Crystal, Symmetry, Method, Formation energy [eV atom⁻¹], observed
W₃V₂O₁₄, R3̄m, r2SCAN+D4, -2.4, -
YTi31C32, Pm-3m, r²SCAN, -0.9, -
Tc₂Ti, I4/mmm, r²SCAN, -0.4, -
Co₃Ni₂O₈, C2/m, r²SCAN, -1.2, -
ZnMg₁₅S₁₆, P4̄2m, r²SCAN, -1.6, -
RhSc₆NaI₁₂, R3̄, r2SCAN+rVV10, -1.3, -
YZr2Mo4Ge2Si2, Immm, r²SCAN, -0.6, -
Li2Mg2Hg3Al2S9, P1, r2SCAN+rVV10, -1.1, -
Hf₂TeSe₃, P3̄m1, r2SCAN+rVV10, -1.4, -
Al₂CsSbTe₂, P4̄m2, r2SCAN+rVV10, -0.7, -
SnPt₆Te, I4mm, r²SCAN, -0.2, -
Bi₂SrO₄, Pnma, r2SCAN+rVV10, -1.9, -
MgYNaGe₂Se₆, P312, r2SCAN+rVV10, -1.1, -
Co5Al4Si, P4/mmm, r²SCAN, -0.5, -
Rh₂YbGe₂, P4/nmm, GGA-PBEsol, -0.8, -
Al₂SbAs, P3m1, r2SCAN+rVV10, -0.4, -
Ir₂Lu₂Sr₃Ba₃O₁₂, R32, r²SCAN, -2.7, -
h-BN-type ZnO, P63/mmc, DFT-LDA, -1.6, "ZnO (wurtzite, P63mc): formation enthalpy = -350.5 kJ/mol (298.15 K)"
K5LiIn2NHS5, P1, r2SCAN+rVV10, -1.1, -
BiO(NO3), Ibca, optB86b-vdW, -0.8, -
ZnIrOsTa, P4₂/mmc, r²SCAN, -0.5, -
Mg₃Se₂S, P6₃/mmc, HSE, -1.4, -
Dy₆H₈O₃Cl₄, P3m1, r2SCAN+rVV10, -2.1, -
BaZrSe3, Pnma, r2SCAN+rVV10, -2.0, -